Simulation summary

Compound  Symmetry  Case  Theory  Remark  Result
CdZnTe2(100) (P-4m2) [zincblende (110)] contacted by ThTe(110) (Pm-3m)  -  -  r2SCAN+rVV10 with HSE06 band edges  this method failed a lab check: a barrier's change between two metals on one substrate  electron barrier height 0.580 eV; hole barrier height 0.949 eV
B1 BaO  -  (0 0 1) surface plane  r²SCAN  -  surface energy σ 0.39 J/m²
film of MoO2(10-1) (P21/c) on NiWO4(120) (P2/c)  -  -  r2SCAN+rVV10  this method failed a lab check: work of separation  work of separation 1.08 J/m²
film of HgF2(100) (Fm-3m) on BN(100) (F-43m)  -  -  r2SCAN+rVV10  -  work of separation 3.80 J/m²; shortest nearest-neighbor distance across the interface 1.47 angstrom; interface dipole potential step ΔV -0.357 eV
film of Na(100) (Im-3m) on Na3P(0001) (P63/mmc)  -  -  r2SCAN+rVV10  this method failed a lab check: work of separation  work of separation 0.428 J/m²
film of PdS(110) (P42/m) on CrSi2(10-10) (P6222)  -  -  r2SCAN+rVV10  -  shortest nearest-neighbor distance across the interface 2.24 angstrom
film of Au(111) (Fm-3m) on OsSb2(010) (Pnnm)  -  -  r2SCAN+rVV10  -  shortest nearest-neighbor distance across the interface 2.59 angstrom; interface dipole potential step ΔV 0.576 eV
film of SiGe(110) (F-43m) on GeSe(001) (Pnma)  -  -  r2SCAN+rVV10  -  work of separation 1.09 J/m²; shortest nearest-neighbor distance across the interface 2.37 angstrom; interface dipole potential step ΔV 0.487 eV
BaNiF6(10-10) (R-3m) contacted by Pt3Ge2(100) (Pnma)  -  -  r2SCAN+rVV10 with HSE06 band edges  this method failed a lab check: a barrier's change between two metals on one substrate  electron barrier height 0.492 eV; hole barrier height 3.49 eV
LaOBr/MoSe2 bilayer  -  -  r2SCAN+rVV10 with HSE06 band edges  -  CBO (LaOBr relative to MoSe2) 1.44 eV
film of TiN(100) (Fm-3m) on RbLaSe2(10-14) (R-3m)  -  -  r2SCAN+rVV10  -  shortest nearest-neighbor distance across the interface 2.61 angstrom; interface dipole potential step ΔV 0.0630 eV
ZnTe(110) (F-43m)/BaGeO3(001) (P212121) junction  -  -  r2SCAN+rVV10 with HSE06 band edges  -  VBO (ZnTe relative to BaGeO3) 2.83 eV; CBO (ZnTe relative to BaGeO3) -0.644 eV
film of Rh(111) (Fm-3m) on YAlO3(110) (Pnma), coincidence cell 3  -  -  r2SCAN+rVV10  this method failed a lab check: work of separation  work of separation 1.24 J/m²
P4/nmm LaOF(101) on P63/mmc MoTe2(0001)  -  -  r2SCAN+rVV10 with HSE06 band edges  -  VBO (LaOF relative to MoTe2) -1.62 eV; CBO (LaOF relative to MoTe2) 3.57 eV
film of TiC(100) (Fm-3m) on Ge(100) (Fd-3m)  -  -  r2SCAN+rVV10  this method failed a lab check: work of separation  work of separation 1.34 J/m²
K2Se3(110) (Cmc21)/RbHoSe2(0001) (R-3m) junction  -  -  r2SCAN+rVV10 with HSE06 band edges  4f levels left out  VBO (K2Se3 relative to RbHoSe2) -0.709 eV; CBO (K2Se3 relative to RbHoSe2) -1.79 eV
film of PtCoO2(01-12) (R-3m) on ZnGa2O4(110) (Fd-3m)  -  -  r2SCAN+rVV10  -  shortest nearest-neighbor distance across the interface 1.92 angstrom; interface dipole potential step ΔV -0.570 eV
film of NbN(10-11) (P-6m2) on Co2MnSi(110) (Fm-3m)  -  -  r2SCAN+rVV10  -  work of separation 3.87 J/m²; shortest nearest-neighbor distance across the interface 2.54 angstrom; Φ(NbN) − Φ(Co2MnSi) -1.02 eV
film of ReTi on a-HfO2  -  -  r2SCAN with HSE06 band edges  a learned potential made the glass; doubtful  hole barrier height 4.20 eV
film of VP(10-10) (P63/mmc) on Y2Si2O7(110) (C2/m)  -  -  r2SCAN+rVV10  this method failed a lab check: work of separation  work of separation 0.671 J/m²
film of W(100) (Pm-3n) on TiTc(100) (Pm-3m)  -  -  r2SCAN+rVV10  -  work of separation 5.95 J/m²; shortest nearest-neighbor distance across the interface 2.52 angstrom; Φ(W) − Φ(TiTc) 0.964 eV
AgIn5Se8(001) (P-42m)/HgF2(110) (Fm-3m) junction  -  -  r2SCAN+rVV10 with HSE06 band edges  -  VBO (AgIn5Se8 relative to HgF2) 1.86 eV; CBO (AgIn5Se8 relative to HgF2) 0.556 eV
film of CaI2(0001) (P-3m1) on Mg3Sb2(0001) (P-3m1)  -  -  r2SCAN+rVV10  -  work of separation 0.240 J/m²; shortest nearest-neighbor distance across the interface 3.23 angstrom; interface dipole potential step ΔV -0.704 eV
film of TiSi2(001) (Cmcm) on MoSe2(0001) (P63/mmc)  -  -  r2SCAN+rVV10  -  shortest nearest-neighbor distance across the interface 2.70 angstrom; interface dipole potential step ΔV 0.155 eV
film of TiCoSb(110) (F-43m) on AgAlSe2(101) (I-42d)  -  -  r2SCAN+rVV10  -  work of separation 1.44 J/m²; shortest nearest-neighbor distance across the interface 2.41 angstrom; interface dipole potential step ΔV -0.400 eV
film of BaTe3(101) (P-421m) on SrS2(100) (I4/mcm)  -  -  r2SCAN+rVV10  -  work of separation 0.526 J/m²; shortest nearest-neighbor distance across the interface 3.01 angstrom; interface dipole potential step ΔV -0.0441 eV
Hf3Si2 on Si(100)  -  -  r²SCAN  -  interfacial energy γ 1.18 J/m²
P213 PdGa(100) on Pm-3m ErMg(110)  -  -  r2SCAN+rVV10  -  work of separation 2.57 J/m²; shortest nearest-neighbor distance across the interface 2.55 angstrom; Φ(PdGa) − Φ(ErMg) 0.652 eV
TlInS2  No. 166  -  r²SCAN  -  shear modulus G 26 GPa; Young's modulus (Y) 66 GPa
In0.5625Al0.125Ga0.3125Sb–InxGa1−xAs (x = 0.875) heterointerface, strained to InAs0.8125Sb0.1875 (001)  -  -  HSE06 + SOC  -  CBO (In0.875Ga0.125As relative to In0.5625Al0.125Ga0.3125Sb) -0.859 eV; VBO (In0.5625Al0.125Ga0.3125Sb relative to In0.875Ga0.125As) 0.533 eV; calculated energy gap of In0.5625Al0.125Ga0.3125Sb 0.438 eV; calculated energy gap of In0.875Ga0.125As 0.112 eV
CaFI/GeH bilayer  -  -  r2SCAN+rVV10  -  interface binding energy 7.11 meV/Å^2; interlayer spacing 2.89 angstrom; potential step due to the interface dipole -0.0251 eV
film of BaIn on a-SiO2  -  -  r2SCAN with HSE06 band edges  a learned potential made the glass; doubtful  hole barrier height 6.36 eV